## Dy3FeGaSe7 in P63
r2SCAN results
elastic constant (C11): 92.1 GPa
elastic constant (C12): 37.9 GPa
elastic constant (C13): 38.9 GPa
elastic constant (C33): 95.3 GPa
elastic constant (C44): 29.2 GPa

## C4H6CoO6 in No. 14
r²SCAN+U+rVV10 results
effective density of valence states at 300 K: 1.4e+21 per cm³
distance to the next valence band of its spin: 0.06 eV

## Ba2CuMn2F14 in C2/c
r²SCAN+U results
site moments (Cu): -0.75 μB
site moments (Mn): 2.46 μB

## Na2LiCuBr5 in No. 36
r²SCAN+U+rVV10 results
mean Bader basin volume (Na): 10.0 Å³
mean Bader basin volume (Li): 4.0 Å³
mean Bader basin volume (Cu): 12.8 Å³
mean Bader basin volume (Br): 36.3 Å³

## CsCuZrS3 in No. 63
r2SCAN results
bulk over shear modulus: 1.51
longitudinal sound speed: 4.31 km/s
transverse sound speed: 2.56 km/s
mean sound speed: 2.83 km/s
Debye temperature: 292 K
minimum lattice thermal conductivity: 0.63 W/(m K)

## KMgScCl6 in No. 163
r²SCAN+rVV10 results
electrons per atom (filled shells, K 3p): 6.0
band centre from the valence band top (filled shells, K 3p): -10.79 eV
electrons per atom (filled shells, Sc 3d): 1.5
electrons per atom (filled shells, Cl 3p): 5.6
band centre from the valence band top (filled shells, Cl 3p): -1.15 eV

## Pt3Au2In8 in Cmmm
r2SCAN results
electrons per atom (filled shells, Pt 5d): 9.1
band centre from the Fermi level (filled shells, Pt 5d): -3.54 eV
electrons per atom (filled shells, Au 5d): 9.6
band centre from the Fermi level (filled shells, Au 5d): -5.47 eV
electrons per atom (filled shells, In 5s): 1.1
band centre from the Fermi level (filled shells, In 5s): -6.10 eV

## Pd4Au3Ge in No. 139
r2SCAN results
volume: 15.9 Å³ per atom